Simulation summary

compound & space group & system & method & remark & surface energy [J/m²] \\
\hline
Hf2Ge8TaMoF32 & P-1 & (2-11) surface & r2SCAN+rVV10 & - & 0.1 \\
barium peroxide & Pa-3, no. 205 & (201) facet & r2SCAN+rVV10 & perhaps lowered by a distortion & 0.4 \\
SnIn2HgS6 & I41/amd, no. 141 & (112) facet & r²SCAN & - & 0.3 \\
La5Si3O13 & P63/m, no. 176 & (10-11) facet & r²SCAN & - & 0.8 \\